Computed values

Task: estimate the r2SCAN meta-GGA result for ordered Cd0.4Hg0.6Se (I-4m2, no. 119).
Answer: cell volume per atom 29.3 Å³ per atom

Task: estimate the r2SCAN+SOC result for Co2VSi2 (I4/mmm) (on the lattice of Co2ZrSi2).
Answer: magnetic moment 0.58 μB per atom